SrY2O4 in Cmcm, Mn on Y's site, in the growth that favours it most by r2SCAN with HSE06 band edges (remark: further charges may be stable) → defect formation energy at the valence band maximum (q = +4) -1.03 eV, defect formation energy at the valence band maximum (q = +2) -1.28 eV, defect formation energy at the valence band maximum (q = +1) -0.76 eV, defect formation energy at the valence band maximum (q = 0) 1.24 eV
magnesium chloride diammoniate in C2/m, magnesium-site manganese, in equilibrium with the phases into which the crystal would decompose by r2SCAN+rVV10 with HSE06 band edges (remark: The perfect crystal gains by a distortion that a defect or a carrier set off in another calculation, so it is probably unstable at 0 K, and these numbers are for the undistorted form) → defect formation energy at the valence band maximum (q = 0) 0.12 eV
Zn4B6O13 in I-43m, Ge on B's site, in the growth that favours it most by r2SCAN with HSE06 band edges → defect formation energy at the valence band maximum (q = +1) -1.90 eV
Ba2OTe in P4/nmm, O on Te's site, in the growth that favours it most by r2SCAN+rVV10 with HSE06 band edges → defect formation energy at the valence band maximum (q = +1) 1.51 eV, defect formation energy at the valence band maximum (q = 0) 1.82 eV, defect formation energy at the valence band maximum (q = -1) 4.73 eV, defect formation energy at the valence band maximum (q = -2) 7.90 eV
tricalcium tungstate in R3̄, tungsten-site nickel, site 3a at 0 0 0, in the growth that favours it most by r2SCAN with HSE06 band edges → defect formation energy at the valence band maximum (q = +1) 2.61 eV, defect formation energy at the valence band maximum (q = 0) 3.57 eV, defect formation energy at the valence band maximum (q = -1) 4.82 eV, defect formation energy at the valence band maximum (q = -2) 7.00 eV, defect formation energy at the valence band maximum (q = -3) 11.27 eV, defect formation energy at the valence band maximum (q = -4) 16.02 eV
diamond (carbon), boron on a lattice site, in the growth that favours it most by r2SCAN with HSE06 band edges → defect formation energy at the valence band maximum (q = 0) 2.01 eV, defect formation energy at the valence band maximum (q = -1) 2.29 eV
Hg₂GeO₄ in Fddd, germanium-site vanadium, in equilibrium with the phases into which the crystal would decompose by r2SCAN+rVV10 with HSE06 band edges → defect formation energy at the valence band maximum (q = 0) 0.38 eV
La2TiO5 in Pnma, Nb on Ti's site, in the growth that favours it most by r2SCAN with HSE06 band edges → defect formation energy at the valence band maximum (q = +1) -3.60 eV, defect formation energy at the valence band maximum (q = 0) 0.83 eV, defect formation energy at the valence band maximum (q = -1) 5.29 eV